First-principles data

r2SCAN with HSE06 band edges gives the crystalline HfZrN2/amorphous Al2O3 interface (remark: a learned potential made the glass; doubtful) a hole injection barrier of 3.549 eV.

a dielectric-dependent hybrid with spin–orbit coupling gives the PbSn0.25Ti0.75O3–K0.5Ag0.5NbO3 heterointerface, strained to AgTaO3 (001) (remark: this method failed a lab check: barrier for electrons) a CBO (second layer relative to the first layer) of -0.473 eV.